aluminum nitride, (Ti_Al + Si_Al) complex, charge 0, spin 1, about C1 symmetry, nucleus: Al with 4 N at 1.83 to 1.97 Å, 3.14 Å from the atom with the most spin / r²SCAN on HSE06 geometries / ²⁷Al quadrupolar coupling constant: 6.02 MHz / atomic spin population (Voronoi partitioning): 0.007 electrons
alpha-aluminum oxide (space group R-3c), (Si_Al + Ge_Al) complex, charge -1, spin 1/2, about C3 symmetry, nucleus: Al with 6 O at 1.81 to 1.99 Å, 4.09 Å from the atom with the most spin, mean of 3 alike / PBEsol on HSE06 geometries (remark: this charge is never the stable one) / ²⁷Al quadrupolar coupling constant: -4.60 MHz / atomic spin population (Voronoi partitioning): 0.001 electrons